Relaxed structures from a DFT study of Sc on Ta's site at the ⟨100⟩ edge dislocation in Ta (Im-3m)

They can include metastable forms and reference structures, such as a clean host or a free molecule. Learned potentials proposed many of the starting structures, and made any amorphous part.

The defect in the perfect supercell (ScTa251), relaxed in PBEsol with the first 46 atoms held:
252
Lattice="22.9729 0 0 11.4865 20.8855 0 0 0 9.2825" pbc="T T T"
Ta 11.487 2.321 0
Ta 11.487 6.962 0
Ta 9.846 9.283 0
Ta 13.127 9.283 0
Ta 16.409 9.283 0
Ta 21.332 11.603 0
Ta 24.614 11.603 0
Ta 27.896 11.603 0
Ta 22.973 13.924 0
Ta 22.973 18.565 0
Ta 11.487 0 2.321
Ta 11.487 4.641 2.321
Ta 9.846 6.962 2.321
Ta 13.127 6.962 2.321
Ta 8.205 9.283 2.321
Ta 11.487 9.283 2.321
Ta 14.768 9.283 2.321
Ta 19.691 11.603 2.321
Ta 22.973 11.603 2.321
Ta 26.255 11.603 2.321
Ta 21.332 13.924 2.321
Ta 24.614 13.924 2.321
Ta 22.973 16.244 2.321
Ta 11.487 2.321 4.641
Ta 11.487 6.962 4.641
Ta 9.846 9.283 4.641
Ta 13.127 9.283 4.641
Ta 16.409 9.283 4.641
Ta 21.332 11.603 4.641
Ta 24.614 11.603 4.641
Ta 27.896 11.603 4.641
Ta 22.973 13.924 4.641
Ta 22.973 18.565 4.641
Ta 11.487 0 6.962
Ta 11.487 4.641 6.962
Ta 9.846 6.962 6.962
Ta 13.127 6.962 6.962
Ta 8.205 9.283 6.962
Ta 11.487 9.283 6.962
Ta 14.768 9.283 6.962
Ta 19.691 11.603 6.962
Ta 22.973 11.603 6.962
Ta 26.255 11.603 6.962
Ta 21.332 13.924 6.962
Ta 24.614 13.924 6.962
Ta 22.973 16.244 6.962
Sc 0 0 0
Ta 3.279 -0.001 0
Ta 6.572 0.001 0
Ta 9.845 0 0
Ta 13.129 0 0.001
Ta 16.401 0 0
Ta 19.694 0.001 0
Ta 4.925 2.321 0.001
Ta 8.204 2.322 0.001
Ta 14.77 2.322 -0.001
Ta 18.048 2.322 -0.001
Ta 1.682 2.373 0.001
Ta 6.567 4.642 0.001
Ta 9.846 4.641 0
Ta 13.127 4.642 0
Ta 16.407 4.642 0
Ta 22.973 4.649 0
Ta 3.292 4.655 0
Ta 19.682 4.655 0
Ta 4.924 6.963 0
Ta 8.206 6.962 0.001
Ta 14.766 6.963 0
Ta 18.05 6.962 -0.001
Ta 21.334 6.968 0
Ta 24.613 6.967 0
Ta 6.566 9.284 0
Ta 19.691 9.283 0
Ta 22.974 9.284 0
Ta 26.256 9.283 0
Ta 8.204 11.603 0
Ta 11.486 11.603 0
Ta 14.769 11.603 0
Ta 18.051 11.603 0
Ta 9.847 13.919 0.001
Ta 13.126 13.918 0.001
Ta 16.409 13.924 0.001
Ta 19.693 13.923 0.001
Ta 26.254 13.924 0
Ta 29.536 13.924 0
Ta 11.487 16.238 0
Ta 14.778 16.232 0
Ta 18.053 16.244 0.001
Ta 21.333 16.244 0
Ta 24.614 16.244 0
Ta 27.893 16.244 0
Ta 31.167 16.231 0.001
Ta 13.165 18.51 0.002
Ta 32.778 18.513 0
Ta 16.412 18.564 0.001
Ta 19.691 18.564 0.001
Ta 26.256 18.564 0
Ta 29.535 18.564 -0.001
Ta 4.925 0 2.321
Ta 8.205 -0.001 2.32
Ta 14.768 0.001 2.32
Ta 18.05 0 2.321
Ta 3.288 2.327 2.324
Ta 6.569 2.322 2.321
Ta 9.847 2.32 2.32
Ta 13.127 2.32 2.32
Ta 16.406 2.321 2.32
Ta 19.686 2.326 2.323
Ta 22.973 2.319 2.313
Ta 4.928 4.643 2.324
Ta 8.208 4.642 2.321
Ta 14.766 4.643 2.321
Ta 18.045 4.643 2.323
Ta 21.331 4.642 2.321
Ta 24.615 4.64 2.322
Ta 6.566 6.964 2.321
Ta 16.408 6.965 2.32
Ta 19.692 6.964 2.322
Ta 22.973 6.965 2.32
Ta 26.255 6.963 2.322
Ta 18.049 9.285 2.32
Ta 21.332 9.285 2.32
Ta 24.615 9.285 2.321
Ta 27.896 9.284 2.321
Ta 6.564 11.601 2.321
Ta 9.845 11.601 2.321
Ta 13.128 11.602 2.321
Ta 16.41 11.602 2.321
Ta 8.205 13.923 2.322
Ta 11.486 13.921 2.321
Ta 14.768 13.922 2.323
Ta 18.051 13.922 2.32
Ta 27.895 13.922 2.321
Ta 9.845 16.246 2.323
Ta 13.128 16.245 2.323
Ta 16.413 16.243 2.325
Ta 19.694 16.244 2.321
Ta 26.252 16.243 2.32
Ta 29.532 16.243 2.324
Ta 11.487 18.567 2.314
Ta 14.774 18.56 2.326
Ta 18.055 18.564 2.322
Ta 21.334 18.565 2.32
Ta 24.613 18.565 2.32
Ta 27.891 18.565 2.32
Ta 31.172 18.56 2.323
Ta 1.676 0 2.369
Ta 32.784 20.883 2.369
Ta 0 0 4.642
Ta 3.3 -0.001 4.642
Ta 6.568 0 4.642
Ta 9.845 0 4.641
Ta 13.129 0 4.642
Ta 16.406 0.001 4.641
Ta 19.673 0.002 4.641
Ta 1.641 2.323 4.641
Ta 4.93 2.33 4.642
Ta 8.209 2.322 4.642
Ta 14.765 2.323 4.641
Ta 18.044 2.33 4.64
Ta 21.333 2.322 4.641
Ta 3.286 4.647 4.642
Ta 6.57 4.645 4.642
Ta 9.847 4.642 4.642
Ta 13.127 4.643 4.641
Ta 16.404 4.645 4.641
Ta 19.687 4.646 4.64
Ta 22.973 4.65 4.64
Ta 4.925 6.965 4.641
Ta 8.207 6.964 4.641
Ta 14.767 6.963 4.641
Ta 18.048 6.964 4.641
Ta 21.333 6.96 4.641
Ta 24.614 6.961 4.641
Ta 6.564 9.283 4.642
Ta 19.691 9.282 4.641
Ta 22.973 9.283 4.641
Ta 26.255 9.282 4.641
Ta 8.205 11.604 4.642
Ta 11.487 11.603 4.641
Ta 14.769 11.605 4.642
Ta 18.049 11.604 4.642
Ta 9.846 13.925 4.642
Ta 13.127 13.927 4.641
Ta 16.411 13.922 4.642
Ta 19.693 13.923 4.642
Ta 26.253 13.922 4.641
Ta 29.535 13.921 4.641
Ta 11.486 16.236 4.643
Ta 14.773 16.24 4.643
Ta 18.055 16.241 4.642
Ta 21.333 16.243 4.642
Ta 24.613 16.244 4.641
Ta 27.89 16.241 4.641
Ta 31.174 16.239 4.641
Ta 13.127 18.565 4.643
Ta 16.416 18.557 4.643
Ta 19.695 18.563 4.642
Ta 26.251 18.564 4.641
Ta 29.53 18.556 4.641
Ta 32.818 18.563 4.642
Ta 1.675 0.003 6.913
Ta 21.298 0.001 6.913
Ta 4.924 0.001 6.962
Ta 8.205 0 6.963
Ta 14.769 0.001 6.963
Ta 18.049 0 6.961
Ta 3.288 2.327 6.959
Ta 6.569 2.321 6.962
Ta 9.847 2.32 6.962
Ta 13.127 2.32 6.962
Ta 16.405 2.322 6.961
Ta 19.686 2.326 6.957
Ta 22.973 2.319 6.968
Ta 4.928 4.643 6.959
Ta 8.208 4.643 6.963
Ta 14.766 4.642 6.962
Ta 18.046 4.643 6.958
Ta 21.332 4.641 6.96
Ta 24.615 4.641 6.96
Ta 6.565 6.964 6.962
Ta 16.408 6.965 6.963
Ta 19.691 6.965 6.96
Ta 22.974 6.965 6.962
Ta 26.255 6.963 6.961
Ta 18.049 9.284 6.962
Ta 21.332 9.285 6.962
Ta 24.615 9.285 6.961
Ta 27.897 9.285 6.962
Ta 6.564 11.602 6.962
Ta 9.845 11.601 6.962
Ta 13.128 11.601 6.962
Ta 16.41 11.601 6.963
Ta 8.205 13.923 6.96
Ta 11.486 13.921 6.963
Ta 14.768 13.922 6.961
Ta 18.051 13.921 6.963
Ta 27.894 13.922 6.962
Ta 9.844 16.246 6.96
Ta 13.129 16.244 6.962
Ta 16.415 16.244 6.96
Ta 19.694 16.243 6.962
Ta 26.252 16.244 6.962
Ta 29.532 16.243 6.958
Ta 11.487 18.567 6.97
Ta 14.773 18.56 6.96
Ta 18.054 18.565 6.962
Ta 21.334 18.566 6.962
Ta 24.613 18.566 6.963
Ta 27.891 18.564 6.961
Ta 31.171 18.559 6.959
Ta 21.294 2.376 9.28
